| Crystal | Case | Functional | Remark | Core-level Ru 3d5/2 binding energy (from the Fermi level, calibrated to one measured line) [eV] | Core-level Ru 3d5/2 binding-energy shift (relative to the substrate's own line) [eV] |
|---|---|---|---|---|---|
| clean Ru(0001) surface | surface Ru atom (bonded to 9 Ru, and to N of the adsorbate; level with the adsorbate-free surface's top heavy atom; one of 2 alike) beside the adsorbed product of the step Ta(NMe2)5 → Ta(NMe2)4* + NMe2*, θ = 0.99 nm⁻² | RPBE ΔSCF on r2SCAN+rVV10 geometries | its lab check passed, but had no case like this; the product may have lower forms | 279.82 | -0.17 |